Calculated properties

LAK on r²SCAN geometries predicts that an In atom (bonded to 5 O; 3.97 Å from the defect) at an O vacancy holding one H (charge -1; as H on metal; the missing O was bonded to 1 In, 1 Ga and 1 Zn; nearest metals In at 1.9 Å, Ga at 2.1 Å, Zn at 2.1 Å, Ga at 2.8 Å and Ga at 3.2 Å) in amorphous InGaZnO$_{4}$ (a-InGaZnO$_{4}$) (remark: such values missed their lab check, which had only other elements; a learned potential made the glass; it may ionize in a larger cell; metals trap two of the electrons, and in HSE06 such forms are almost never as stable as charge +1) has a quadrupole coupling C_Q of ¹¹⁵In of 267 MHz.